{"formula": "amorphous InGaZnO4", "case": "O atom (bonded to 1 In, 2 Ga and 1 Zn at 1.85 to 2.21 Å), defect-free, quenched sample 6", "xc": "HSE06 on r2SCAN geometries", "remark": "such values missed their lab check; a learned potential made the glass", "electric quadrupole coupling constant C_Q of the O-17 nucleus [MHz]": -2.07}
{"formula": "amorphous In-Ga-Zn oxide (In:Ga:Zn = 5:1:6)", "case": "O atom (bonded to 2 In and 2 Zn; 2.87 Å from the defect) at interstitial H (charge -1; as H on metal; nearest metals In at 1.8 Å, Zn at 2.2 Å, Zn at 2.5 Å, Zn at 3.2 Å and In at 3.3 Å)", "xc": "DFT-r2SCAN", "remark": "such values missed their lab check; a learned potential made the glass; usually not the lowest form at this charge; the sign means little, as η is near 1", "electric quadrupole coupling constant C_Q of the O-17 nucleus [MHz]": 3.12, "EFG tensor asymmetry": 0.91}